DFT results

With DFT-HSE06, we obtain for a Si₂Ge≡Ge• centre near the SiO2/relaxed Si0.25Ge0.75(001) interface (0.9 angstroms inside the Si0.25Ge0.75 from interface 1) (remark: one site in one model; this method failed its lab check on Si and SiC) a transition level above valence band of Si0.25Ge0.75 (0/-1) of 0.22 eV.